Simulation summary

| crystal | system | theory | remark | result |
|---|---|---|---|---|
| amorphous AlOF | reaction Al* + 3 F* → Al vacancy + AlF3(g) at a top Al atom (originally bonded to 4 F and 2 O), in a rebuilt form of the surface, 1.39 nm² cell | HSE06-D3(BJ)//r²SCAN+rVV10 | not checked against measurements; one site of one small amorphous model | ΔE_des of the etch product 5.27 eV |
| cubic boron phosphide | Al_{B} center, neutral, 1e20 defects/cm³ | HSE06 (partly with r²SCAN force constants) + T-matrix and Boltzmann transport | the same calculation in r2SCAN missed its lab check | average rate of phonon scattering by defects at 1.5 THz 0.050 ns⁻¹; average rate of phonon scattering by defects at 2 THz 0.17 ns⁻¹; average rate of phonon scattering by defects at 3 THz 0.98 ns⁻¹; average rate of phonon scattering by defects at 4 THz 4.4 ns⁻¹; average rate of phonon scattering by defects at 6 THz 200 ns⁻¹; average rate of phonon scattering by defects at 8 THz 140 ns⁻¹ |
| freestanding (100)-oriented film of θ-phase Al2O3 (C2/m, 2 cation layers thick) | indexed on a 11.8 × 2.9 × 5.6 Å cell, bare | r²SCAN+rVV10 | not checked against measurements; the k-mesh can miss a band edge | bulk-referenced electron affinity (average of the two surfaces) 1.54 eV |
| gaseous BMe2(NHtBu)⁺ | doublet, cation of: (tert-butylamino)dimethylborane | ωB97X-D3(BJ) | - | vibrational zero-point energy 5.859 eV |